When gaseous La(SiMe3)Cl2⁺ (doublet, cation of: dichloro(trimethylsilyl)lanthanum) is calculated with ωB97X-D3(BJ), the charge on the La atom from Hirshfeld population analysis (HPA) is 0.97 e, the Hirshfeld charge on the trimethylsilyl ligand is 0.52 e, the Hirshfeld charge per Cl atom is -0.24 e, the Hirshfeld spin density on La is 0.27, the Hirshfeld spin population on the trimethylsilyl ligand is 0.68 and the Hirshfeld Nα − Nβ for each Cl atom is 0.02.